First-principles data

## monoclinic barium copper germanide BaCu₃Ge₂ (space group C2/m)
DFT-r2SCAN results
formation energy from the elements: -0.26 eV atom⁻¹

## Ca3InN3 (space group P63/m)
DFT-r2SCAN results
formation energy from the elements: -0.74 eV atom⁻¹

## orthorhombic lithium magnesium hydride Li₂MgH₄ (space group Cmmm)
r2SCAN+rVV10 results
formation energy from the elements: -0.35 eV atom⁻¹

## monoclinic gallium titanium oxide Ga₄TiO₈ (space group C2/m)
DFT-r2SCAN results
formation energy from the elements: -2.36 eV atom⁻¹

## La2HfO5 (space group Pnma)
DFT-HSE06 results
formation energy from the elements: -3.61 eV atom⁻¹

## trigonal FeZrSbO₆ (space group P312)
r2SCAN+U results
formation energy from the elements: -2.36 eV atom⁻¹

## Zn4OTe3 (space group P-43m)
DFT-HSE06 results
formation energy from the elements: -0.63 eV atom⁻¹

## rhombohedral scandium zinc germanide Sc₂Zn₁₆Ge (space group R3m)
DFT-r2SCAN results
formation energy from the elements: -0.19 eV atom⁻¹

## LuTiTaO6 (space group P21/c)
DFT-r2SCAN results
formation energy from the elements: -3.46 eV atom⁻¹

## orthorhombic Tc-Ir-Al compound TcIr₃Al₄ (space group Pmmm)
DFT-r2SCAN results
formation energy from the elements: -0.91 eV atom⁻¹

## ZnGaSnSb3 (space group I-42d)
r2SCAN+rVV10 results
formation energy from the elements: -0.12 eV atom⁻¹

## monoclinic thorium osmium selenide Th₃OsSe₂ (space group C2/m)
DFT-r2SCAN results
formation energy from the elements: -1.39 eV atom⁻¹

## B3 CaSe
r2SCAN+rVV10 results
formation energy from the elements: -1.99 eV atom⁻¹
measured: CaSe (cubic, Fm-3m): formation enthalpy = -364 kJ/mol

## orthorhombic Sc₃Sb₂Te (space group Immm)
r2SCAN+rVV10 results
formation energy from the elements: -1.23 eV atom⁻¹

## tetragonal magnesium cadmium zinc telluride MgCd₂ZnTe₄ (space group I4̄)
r2SCAN+rVV10 results
formation energy from the elements: -0.64 eV atom⁻¹

## monoclinic barium copper antimonide Ba₃Cu₄Sb₄ (space group C2/m)
DFT-r2SCAN results
formation energy from the elements: -0.68 eV atom⁻¹

## CrVO4-type GaPO₄
r2SCAN+U results
formation energy from the elements: -2.38 eV atom⁻¹
measured: GaPO4 (trigonal, P3121): formation enthalpy = -1413 kJ/mol, or -2.441 eV/atom

## monoclinic silver oxide AgO (space group P2₁/c)
r2SCANh results
formation energy from the elements: -0.08 eV atom⁻¹
measured: formation enthalpy = -24.3 kJ/mol for Ag2O2 (single crystal, 298 K)

## monoclinic Mg₂Ge₂As₃P (space group C2)
DFT-r2SCAN results
formation energy from the elements: -0.37 eV atom⁻¹

## cubic Pd-Nb-Al compound Pd₂NbAl (space group Fm3̄m)
DFT-r2SCAN results
formation energy from the elements: -0.49 eV atom⁻¹

## orthorhombic Mg-Pd-Ga compound MgPd₆Ga (space group Cmmm)
DFT-r2SCAN results
formation energy from the elements: -0.46 eV atom⁻¹

## cubic SrZrO3 (space group Pm-3m)
DFT-r2SCAN results
formation energy from the elements: -3.54 eV atom⁻¹
measured: SrZrO3 (Pnma): formation enthalpy = -1767.3 kJ/mol (298 K)

## TiSn4O10 (space group P-1)
DFT-HSE06 results
formation energy from the elements: -1.97 eV atom⁻¹

## tetragonal scandium molybdenum oxide ScMo₂O₆ (space group P4₂/mnm)
DFT-r2SCAN results
formation energy from the elements: -2.56 eV atom⁻¹